r²SCAN+rVV10 predicts that polar orthorhombic (Pca21) HfO<sub>2</sub> with Gd on 12.5% of the cation sites and compensating vacancies on 3.12% of the O sites ((111) film, ε<sub>xx</sub> = ε<sub>yy</sub> = +2%, single SQS cell (Hf<sub>28</sub>Gd<sub>4</sub>O<sub>62</sub>)) has an average Born effective charge of Gd of 3.99 e, an average Born effective charge of Hf of 5.14 e and an average Born effective charge of O of -2.58 e.

LDA on r²SCAN geometries gives slip by 1/2[1-10] on (111) in ZnSe (F-43m) (in the shuffle set) (remark: not checked against measurements) an unstable stacking-fault energy, also relaxed sideways of 751 mJ/m².

optB88-vdW//rev-vdW-DF2 predicts that the cyclic fragment cyclo[C(CH<sub>2</sub>)CHCHCHCH] on Ni-terminated δ-Ni<sub>2</sub>Si(100), indexed with b < a < c (remark: the same calculation in rev-vdW-DF2 missed its lab check) has an E<sub>ads</sub> (negative if bound) of -2.58 eV and a formation energy relative to CH<sub>4</sub>(g) and H<sub>2</sub>(g) of 5.18 eV.

rev-vdW-DF2//r²SCAN+rVV10 gives the reaction SiH3* + H* → SiH2* + H2(g) (elimination from an adsorbed fragment; the group's H leaves with the other site's H) at two bonded surface atoms (Ge-SiH3 and Ge-H) on otherwise H-covered Si(110) (1.25 nm² cell) (remark: not checked against measurements; may be too high, as the path was followed without spin) an E<sub>a</sub> of 1.98 eV.

scalar-relativistic r²SCAN gives the isolated neutral Zr–Pb diatomic system (most stable electronic state found, plus sign indicates excess positive charge on the Pb side) a dipole moment at a separation of 0.8 Å of -5.12 D, a dipole moment at a separation of 0.9 Å of -5.26 D, a dipole moment at a separation of 1 Å of -5.71 D, a dipole moment at a separation of 1.1 Å of -6.19 D, a dipole moment at a separation of 1.2 Å of -6.44 D and a dipole moment at a separation of 1.3 Å of -6.34 D.

r²SCAN+rVV10//rev-vdW-DF2 gives the surface reaction MoO<sub>2</sub>Cl<sub>2</sub>_ads → MoOCl<sub>2</sub>_ads + O_ads on single-crystal Mo(321) (remark: this method puts whole depositions too far uphill) a reaction energy E<sub>rxn</sub>, non-interacting separate adsorbates of -0.43 eV.

PBE0-D4//rev-vdW-DF2 gives solid Er(iPr-guan)3 (molecular crystal, space group P-1, Z = 2 in the primitive cell) (remark: the same calculation in rev-vdW-DF2 missed its lab check on differences between like compounds) a sublimation energy excluding zero-point and thermal contributions of 118.9 kJ mol⁻¹, an enthalpy of sublimation at 298 K, estimated as the static sublimation energy minus 2RT of 113.9 kJ mol⁻¹ and a change in D4 dispersion energy on sublimation (static, gas minus crystal) of 153.1 kJ mol⁻¹.

r²SCAN+rVV10 gives a freestanding (010)-oriented monoclinic Hf<sub>0.5</sub>Zr<sub>0.5</sub>O<sub>2</sub> (P21/c) thin film with a thickness of 6 cation layers (hafnium and zirconium in alternating planes, 1 × (replacement of 3 O with 2 N) on each side per 27 Å² surface cell) (remark: the same calculation in HSE06 missed its lab check; the k-mesh can miss a band edge) an ionization energy from the bulk VBM at the surface with the higher vacuum level of 8.19 eV and a bulk-based ionization potential (IP) of the surface with lower E<sub>vac</sub> of 6.11 eV.

HSE06 gives two adjacent S vacancies across the layer in suspended single-layer 1T-ZrS<sub>2</sub> (remark: a shallow level, mostly set by the cell's size; depends on the cell's size; the same atoms are lower as another defect; such values missed their lab check) a (+1/0) CTL above the VBM of 1.81 eV, a (+1/0) CTL below the CBM of 0.24 eV and an ε(+1/0) vs. vacuum of -5.30 eV.

r²SCAN gives an In atom (neighbours O at 2.13, 2.14, 2.19, 2.27, 2.30 and 2.34 Å; nearest metal Zn at 3.09 Å; 4.17 Å from the defect) at interstitial H (charge 0; as H on metal; nearest metals Zn at 1.6 Å, In at 2.0 Å, Zn at 2.5 Å, Zn at 2.7 Å and Ga at 3.0 Å) in glassy InGaZnO<sub>4</sub> (remark: a learned potential made the glass; the structure isn't a minimum in HSE06; this form is never the stable one in HSE06) a s-orbital spin population in the atom's PAW sphere of -0.001 electrons, a p-orbital spin population in the atom's PAW sphere of -0.001 electrons and a spin-up minus spin-down d occupation in the atom's PAW sphere of 0.000 electrons.

HSE06 on r²SCAN geometries gives Sc interstitial in a-Si<sub>3</sub>N<sub>4</sub> (Fermi energy at midgap) (remark: not checked against measurements; a learned potential made the glass; the guest binds to a flaw of the glass in some cells) a lowest-energy charge state of 1 e.

r²SCAN gives F solute at the Ir Σ5(210)[001] STGB (fcc) (taking the place of iridium atoms, 3.03 solute atoms per square nanometre) (remark: the solute changed the boundary's structure) a smallest distance between an fluorine atom and any iridium atom of 2.03 Å, a F solute Bader net charge of -0.66 e and an extra boundary-normal displacement of the grains compared with the clean boundary (positive = expansion) of -0.15 Å.